Computed values

Task: estimate the r²SCAN+D3(BJ) result for As2 Fr2 Ga2 O1 [C2/m].
Answer: mean electron mass 0.27 m_e